La4SbTe7 [P-4m2, tetragonal], neutral point defect V(La) (next to 9 Te), 24-atom cell, from the pure elements by HSE06 (remark: doubtful: it includes the strain energy of another functional's geometry) => formation energy 6.47 eV
AgGa2Se4 [P-42m], Li substituting for Ag, 1 in 4 by r²SCAN+rVV10 => substitution energy -1.83 eV
NbV2Ga2 [C2/m, monoclinic] by PBEsol => elastic Debye temperature 414.5 K
Au8Sn [I4/mmm, tetragonal] by PBEsol => volume 17.6 Å³ per atom